a (11-22) grain boundary in Ru with C in hole 1
functional: LDA (Quantum ESPRESSO, on a learned potential's structure)
GB segregation energy E_seg per defect: -1.06 eV

arsenic replacing silicon at site 8, surrounded by 3 Ti, 1 Ge and 1 Si, in an amorphous Ti0.50(Si,Ge)0.50 film contacting Si0.5Ge0.5 (sample 7)
functional: r2SCAN (VASP, relaxed)
bulk-to-site segregation energy: -1.33 eV
Φ_Bn shift: -0.0921 eV
V_doped − V_undoped: 1.54 Å³

N diffusion hop along the C–O–Si⁴⁺ path with C on one Si⁴⁺ site in a-SiO2 (model A, across 1, ∠Si–O–Si = 119°)
functional: HSE06 (CP2K, on a learned potential's structure)
formation energy E_f relative to the atom in bulk crystalline Si: 1.54 eV
E_final − E_initial for the jump: 0.934 eV
activation barrier E_a for the diffusion jump: 3.24 eV

oxygen on a monolayer of Ni on Cu on Ni(111) at +7% strain
functional: r2SCAN (VASP)
adsorption energy ΔE_O at θ = 1/4 ML: -3.17 eV
vertical vibrational frequency of oxygen at a coverage of 1/4 monolayer: 444 cm-1